Calculated properties

Q: What does r2SCAN meta-GGA give for MgAg3Au4 (I4/mmm, no. 139)?
A: The magnitude of the Au quadrupole coupling constant is 82.5 MHz and the max. NQR freq. (Au) is 46.8 MHz.

Q: What does r2SCAN meta-GGA give for TiOsP (P-62m, no. 189)?
A: The magnitude of the Os quadrupole coupling constant is 66.0 MHz and the max. NQR freq. (Os) is 33.6 MHz.

Q: What does r2SCAN meta-GGA give for SrIr2Si2 (Fddd, no. 70)?
A: The magnitude of the Ir quadrupole coupling constant is 160 MHz and the max. NQR freq. (Ir) is 82.4 MHz.

Task: estimate the r2SCAN meta-GGA result for Mg2Ir2Zn3 (C2/m, no. 12).
Answer: magnitude of the Ir quadrupole coupling constant 383 MHz and max. NQR freq. (Ir) 217 MHz

Q: What does r²SCAN+U+rVV10 give for CuOsCl6 (C2/m, no. 12)?
A: The magnitude of the Os quadrupole coupling constant is 306 MHz and the max. NQR freq. (Os) is 154 MHz.

Task: estimate the r2SCAN meta-GGA result for Zr2Ir2Al (Immm, no. 71).
Answer: magnitude of the Ir quadrupole coupling constant 467 MHz and max. NQR freq. (Ir) 266 MHz

Q: What does r2SCAN meta-GGA give for Sr3NiAu (C2/m, no. 12)?
A: The magnitude of the Au quadrupole coupling constant is 76.1 MHz and the max. NQR freq. (Au) is 38.5 MHz.

Task: estimate the r2SCAN meta-GGA result for La2IrAu3Ga4 (P-4m2, no. 115).
Answer: magnitude of the Ir quadrupole coupling constant 172 MHz and max. NQR freq. (Ir) 86.1 MHz

Task: estimate the r²SCAN+rVV10 result for Rb2HgAuI6 (C2/m, no. 12).
Answer: magnitude of the Hg quadrupole coupling constant 435 MHz, max. NQR freq. (Hg) 218 MHz, V_zz at the Au nucleus 15.9 ×10²¹ V/m², η_Q(Au) 0.03, magnitude of the Au quadrupole coupling constant 210 MHz and max. NQR freq. (Au) 105 MHz

Task: estimate the r2SCAN meta-GGA result for Sr2IrAgN (P4/mmm, no. 123).
Answer: magnitude of the Ir quadrupole coupling constant 1058 MHz and max. NQR freq. (Ir) 529 MHz

Task: estimate the r2SCAN meta-GGA result for Fe2RhIr (P4/mmm).
Answer: magnitude of the Ir quadrupole coupling constant 17.4 MHz and max. NQR freq. (Ir) 8.72 MHz

Task: estimate the r²SCAN+rVV10 result for K2AuTaS4 (Fddd, no. 70).
Answer: magnitude of the Au quadrupole coupling constant 189 MHz and max. NQR freq. (Au) 94.9 MHz

Task: estimate the r2SCAN meta-GGA result for TiCoRhIr (Pmmm).
Answer: magnitude of the Ir quadrupole coupling constant 196 MHz and max. NQR freq. (Ir) 107 MHz

Q: What does r2SCAN meta-GGA give for LaIrSn3 (Pmn21, no. 31)?
A: The magnitude of the Ir quadrupole coupling constant is 154 MHz and the max. NQR freq. (Ir) is 84.4 MHz.

Q: What does r2SCAN meta-GGA give for Co2Pd2Pt5 (P-1, no. 2)?
A: The magnitude of the Pd quadrupole coupling constant is 18.6 MHz and the max. NQR freq. (Pd) is 5.39 MHz.

Q: What does r2SCAN meta-GGA give for ZrPd5Au2 (Pbam, no. 55)?
A: The magnitude of the Au quadrupole coupling constant is 127 MHz and the max. NQR freq. (Au) is 64.0 MHz.

Q: What does r2SCAN meta-GGA give for NbIr4Zn3 (P4/mmm, no. 123)?
A: The magnitude of the Ir quadrupole coupling constant is 73.9 MHz and the max. NQR freq. (Ir) is 37.5 MHz.

Q: What does r2SCAN meta-GGA give for MgZr4Co2In4 (P2/m)?
A: The magnitude of the Co quadrupole coupling constant is 77.6 MHz and the max. NQR freq. (Co) is 16.2 MHz.

Q: What does r2SCAN meta-GGA give for ScIr4Al3 (P4/mmm, no. 123)?
A: The magnitude of the Ir quadrupole coupling constant is 62.5 MHz and the max. NQR freq. (Ir) is 31.7 MHz.

Task: estimate the r2SCAN meta-GGA result for CaIrAuGa2 (P4/nmm, no. 129).
Answer: magnitude of the Ir quadrupole coupling constant 111 MHz, max. NQR freq. (Ir) 55.7 MHz, V_zz at the Au nucleus 12.8 ×10²¹ V/m², η_Q(Au) 0.00, magnitude of the Au quadrupole coupling constant 169 MHz and max. NQR freq. (Au) 84.7 MHz

Q: What does r2SCAN meta-GGA give for Sc2AuGa2 (P4/mbm, no. 127)?
A: The magnitude of the Au quadrupole coupling constant is 83.9 MHz and the max. NQR freq. (Au) is 41.9 MHz.

Q: What does r2SCAN meta-GGA give for Ca3IrN3 (P63/m, no. 176)?
A: The magnitude of the Ir quadrupole coupling constant is 151 MHz and the max. NQR freq. (Ir) is 75.7 MHz.

Task: estimate the r2SCAN meta-GGA result for TiIrCuZn (I-4m2, no. 119).
Answer: magnitude of the Ir quadrupole coupling constant 307 MHz and max. NQR freq. (Ir) 154 MHz

Task: estimate the r2SCAN meta-GGA result for AuIrSe2 (R-3m, no. 166).
Answer: magnitude of the Ir quadrupole coupling constant 277 MHz and max. NQR freq. (Ir) 139 MHz